Dy₂O₆Rb₃Tb (C2/m, No. 12) by r2SCAN → NN Dy–O separation 2.31 Å, NN Tb–O separation 2.32 Å, NN Rb–O separation 2.91 Å
C₂PSc₄ (Cmcm, No. 63) by r2SCAN → relative change in magnetic moment per unit volumetric strain, (dM/M)/(dV/V) 0.30, B 125 GPa